Q: What does r²SCAN+rVV10 give for W₂Te₃Se (101̄3) in P3m1 (remark: may be polar)?
A: The surface formation energy is 0.83 J/m².

Q: What does r²SCAN+U+rVV10 give for NaBi₂FeO₆ (101̄7) in R3?
A: The surface formation energy is 0.86 J/m².

Q: What does DFT-r2SCAN give for CuAl₃PN₅ (101̄) in P2₁?
A: The surface formation energy is 1.92 J/m².

Q: What does DFT-r2SCAN give for Zr₄Au₂C₃ (0001) in P3̄m1?
A: The surface formation energy is 0.89 J/m².

Task: estimate the r²SCAN+rVV10 result for Rh₄GaGeAs₂ (101) in Pm.
Answer: surface formation energy 1.77 J/m²

Task: estimate the DFT-r2SCAN result for the (111) surface of HfO in Fm-3m.
Answer: surface formation energy 0.01 J/m²

Q: What does DFT-PBEsol give for the (331) surface of W3Ir2ZnC in Fd-3m?
A: The surface formation energy is 2.66 J/m².

Q: What does r²SCAN+rVV10 give for K₂PbSnBr₂Cl₄ (101̄) in P2₁/c?
A: The surface formation energy is 0.26 J/m².